crystal; symmetry; system; method; remark; result
tetraphosphorus nonaoxide; Pm; gap: own, wavelength: 589, thickness: 500; r2SCAN with independent particles and r2SCAN's gap, where absorption reaches 1 per μm; by direct transitions alone, 0.40 eV above the indirect gap; absorption onset (α = 1 μm⁻¹) 4.44 eV
Tl5In(PO4)2; P1; -; r2SCAN+rVV10; -; average volume per atom 18.4 Å3/atom
ordered Sr₀.₅Ca₃.₅Pd; P4mm; -; r2SCAN; -; "average 700–1350 nm optical absorption per particle volume for a small spherical nanoparticle in water 5.0 μm² per μm³; average 400–700 nm optical absorption per particle volume for a small spherical nanoparticle in water 68.6 μm² per μm³"
F1 In1 Se1; C2/m; -; HSE06 with spin-orbit coupling; -; "E_inv (HSE06, negative for inverted bands) 2.19 eV; HSE06+SOC band gap 1.85 eV; HSE06 topological band gap 0.00 eV"
potassium actinium zirconium oxide KAcZr₂O₆; Cm; -; HSE06; -; calculated bandgap energy 5.13 eV
O9 Se4 Zn2; C2; -; r2SCAN+rVV10; -; "crystallographic density Dx 4.86 g/cc; cohesive energy (E_coh) 3.67 eV/atom"
Rb3Zn2As3; Amm2; -; r2SCAN; -; "crystallographic density Dx 4.07 g/cc; E_hull (compound itself excluded from the hull) 208 meV per atom; density of states at the Fermi level 0.11 per eV per atom"
rock-salt CsH; Fm-3m; -; PBEsol; -; "band gap temperature coefficient near 300 K at fixed lattice -0.033 meV/K; electronic part of the relative permittivity from the PBEsol functional 3.5; total (electronic + ionic) dielectric constant calculated with PBEsol 10.7; mean energy of the infrared-active phonon modes at the PBEsol level 84 meV"
CsTlTe3; Pmmn; -; r2SCAN+rVV10; -; E_f -0.56 eV/atom
Hf2CS MAX phase; P63/mmc; -; PBEsol; -; bulk resistivity at room temperature 12.2 uOhm cm
Sn2Te3I4; P-3m1; -; rev-vdW-DF2; -; average volume per atom 38.2 Å3/atom
zinc indium selenide Zn₃In₂Se₆; R3; -; r2SCAN+rVV10; -; magnetization M 0.00 μB/atom